DFT results

Calculations on electrons in CuIn5Se4S4 (P-42m) with r2SCAN + spin-orbit coupling (remark: The undoped crystal's own electrons and holes change the coefficient by 10 μV/K or more up to 10¹⁸ per cm³ at 900 K, and the second set's often at heavier doping and lower temperature too. Those values hang on the gap, and on giving electrons and holes the same relaxation time. r2SCAN usually makes a gap too narrow. HSE06 gives these bands a gap of 1.34 eV) yield a Seebeck coefficient at 300 K (doping 1e+18 per cm³) of -253 μV/K, a Seebeck coefficient at 300 K (doping 1e+19 per cm³) of -96 μV/K and a Seebeck coefficient at 300 K (doping 1e+20 per cm³) of -28 μV/K. Calculations on holes in B6O18Pb8Zn (#148) with HSE06 + spin-orbit coupling yield a Seebeck coefficient at 300 K (doping 1e+18 per cm³) of 630 μV/K, a Seebeck coefficient at 300 K (doping 1e+19 per cm³) of 432 μV/K, a Seebeck coefficient at 300 K (doping 1e+20 per cm³) of 241 μV/K and a Seebeck coefficient at 300 K (doping 1e+21 per cm³) of 83 μV/K. With HSE06 + spin-orbit coupling, we obtain for holes in half-Heusler NbRuSb (F-43m) a Seebeck coefficient at 300 K (doping 1e+18 per cm³) of 610 μV/K, a Seebeck coefficient at 300 K (doping 1e+19 per cm³) of 413 μV/K, a Seebeck coefficient at 300 K (doping 1e+20 per cm³) of 224 μV/K and a Seebeck coefficient at 300 K (doping 1e+21 per cm³) of 75 μV/K. Calculations on holes in F2K3NaO6P2 (#164) with r2SCAN + spin-orbit coupling yield a Seebeck coefficient at 300 K (doping 1e+18 per cm³) of 664 μV/K, a Seebeck coefficient at 300 K (doping 1e+19 per cm³) of 465 μV/K, a Seebeck coefficient at 300 K (doping 1e+20 per cm³) of 269 μV/K and a Seebeck coefficient at 300 K (doping 1e+21 per cm³) of 102 μV/K. Calculations on electrons in La2SiO5 (lanthanum monosilicate) (#15) with HSE06 + spin-orbit coupling yield a Seebeck coefficient at 300 K (doping 1e+18 per cm³) of -448 μV/K, a Seebeck coefficient at 300 K (doping 1e+19 per cm³) of -255 μV/K, a Seebeck coefficient at 300 K (doping 1e+20 per cm³) of -95 μV/K and a Seebeck coefficient at 300 K (doping 1e+21 per cm³) of 5 μV/K. With r2SCAN + spin-orbit coupling, we obtain for electrons in HgNaO4P (#63) a Seebeck coefficient at 300 K (doping 1e+18 per cm³) of -389 μV/K, a Seebeck coefficient at 300 K (doping 1e+19 per cm³) of -200 μV/K and a Seebeck coefficient at 300 K (doping 1e+20 per cm³) of -62 μV/K. Calculations on holes in CuInMgTe3 (#8) with r2SCAN + spin-orbit coupling (remark: The undoped crystal's own electrons and holes change the coefficient by 10 μV/K or more up to 10¹⁸ per cm³ at 900 K, and the second set's often at heavier doping and lower temperature too. Those values hang on the gap, and on giving electrons and holes the same relaxation time. r2SCAN usually makes a gap too narrow. HSE06 gives these bands a gap of 1.24 eV) yield a Seebeck coefficient at 300 K (doping 1e+18 per cm³) of 440 μV/K, a Seebeck coefficient at 300 K (doping 1e+19 per cm³) of 254 μV/K, a Seebeck coefficient at 300 K (doping 1e+20 per cm³) of 124 μV/K and a Seebeck coefficient at 300 K (doping 1e+21 per cm³) of 35 μV/K. Calculations on electrons in CuGeIrS4 (Imma) with r2SCAN + spin-orbit coupling (remark: The undoped crystal's own electrons and holes change the coefficient by 10 μV/K or more up to 10¹⁸ per cm³ at 900 K, and the second set's often at heavier doping and lower temperature too. Those values hang on the gap, and on giving electrons and holes the same relaxation time. r2SCAN usually makes a gap too narrow. HSE06 gives these bands a gap of 1.37 eV) yield a Seebeck coefficient at 300 K (doping 1e+18 per cm³) of -408 μV/K, a Seebeck coefficient at 300 K (doping 1e+19 per cm³) of -219 μV/K, a Seebeck coefficient at 300 K (doping 1e+20 per cm³) of -85 μV/K and a Seebeck coefficient at 300 K (doping 1e+21 per cm³) of -30 μV/K.